Within DFT-HSE06, monoclinic In₂Cr₃O₈ in C2, monoclinic is found to have a calculated bandgap energy of 1.77 eV. orthorhombic NaSi₂N₃ in Cmc2₁, orthorhombic was studied in DFT-HSE06, where its calculated bandgap energy equals 5.81 eV. AgCrTiS4 in I212121 was studied in DFT-HSE06, where its calculated bandgap energy equals 0.68 eV. Within DFT-HSE06, cubic Ca₃PCl₃ in Pm3̄m, cubic is found to have a calculated bandgap energy of 2.78 eV. orthorhombic CsPrZnTe₃ in Cmcm, orthorhombic was studied in HSE06+D3 (remark: 4f levels left out), where its calculated bandgap energy equals 1.86 eV. In experiments on it, the band gap is 2.12 eV (orthorhombic, approximate). orthorhombic CuPS in Pnma, orthorhombic was studied in DFT-HSE06, where its calculated bandgap energy equals 0.55 eV. Within DFT-HSE06, orthorhombic LiBaN in Pnma, orthorhombic is found to have a calculated bandgap energy of 1.31 eV. Within DFT-HSE06, NaRh(SO4)2 in C2/m is found to have a calculated bandgap energy of 3.50 eV.